DFT results

Formula  Space group  Theory  Result  measured
BaPdS2  Cmcm  r2SCAN  average volume per atom 25.9 Å³/atom  -
TlCuO  I4/mmm, No. 139  HSE06  theoretical direct band gap 1.12 eV  -
Ag2NiVS4  P-42c  r2SCAN  maximum atomic magnetic moment μ_max 0.82 Bohr magnetons; saturation magnetisation μ_0M_s 0.06 T; energy of the lowest non-ferromagnetic order relative to the ferromagnetic state -43 meV per magnetic atom  -
LaAcCu2Te4  C2/m, No. 12  HSEsol  average volume per atom 30.3 Å³/atom  -
Ni2Fe3F10  C2/m, No. 12  r²SCAN+U  average volume per atom 11.6 Å³/atom  -
NiAs-type manganese(II) selenide  -  r²SCANh  heat of formation -1.07 eV per atom  MnSe (Fm-3m): formation enthalpy -37 kcal/mol (298 K)
Ca4NH5  Immm, No. 71  r2SCAN  crystal density 1.98 g/cm^3; formation energy with respect to competing phases 52 meV per atom; cohesive energy 3.21 eV per atom  -
Cu2ZnGa2S5  C222, No. 21  r2SCAN  average volume per atom 18.8 Å³/atom  -
LiV2O4  Fd-3m, No. 227  r²SCAN+U  heat of formation -2.49 eV per atom  -
ScMoF6  Fm-3m, No. 225  r2SCAN  heat of formation -3.42 eV per atom  -
Ba6Zn5Al2Si7  P3m1, No. 156  r2SCAN  crystal density 4.43 g/cm^3; formation energy with respect to competing phases 40 meV per atom; cohesive energy 3.38 eV per atom; density of states at the Fermi level 0.30 per eV per atom  -
KCdInAs2  I-4m2, No. 119  HSEsol  theoretical band-gap energy 0.49 eV  -